Compound, Space group, Case, Method, Result
(11-20) PbSiC2 surface, P3m1, -, PBEsol, γ_surf 1.09 J/m^2
RbIn2Te4, P-1, -, r2SCAN+rVV10, weighted surface energy of the Wulff shape 0.20 J/m^2; area fraction of the dominant facet family in the Wulff shape 26 %; flatness of the equilibrium crystal habit 1.21; elongation of the Wulff shape 2.06; sphericity of the equilibrium crystal shape 0.84; formation energy of a 5 nm nanoparticle -0.511 eV/atom
AgIn8GaAl6O24, Amm2, -, r2SCANh, calculated energy gap including spin-orbit interaction 1.69 eV; E_hull (compound itself excluded from the hull) 59 meV atom⁻¹
Al7As3P2S3, Pmc21, -, r2SCAN+rVV10, formation energy -0.83 eV/atom
Ni3Al2Ge, P-3m1, -, r2SCAN, shear modulus μ 64 GPa; modulus of elasticity in tension 172 GPa
(100) NbS2 surface, I4/m, -, PBEsol, electron work function 5.38 eV
Zr4CuAl7, P2/m, (10-2) surface, r2SCAN, γ_surf 1.89 J/m^2
LaOsO3, Pnma, -, r2SCAN, calculated E_gap 0.00 eV